Computed values

Crystal	Method	Remark	Hole barrier from the first layer into the second [eV]
In0.3125Al0.6875N/Al0.875Ga0.125N on GaN(0001)	HSE06 + spin-orbit coupling	this method failed a lab check: barrier for holes	0.238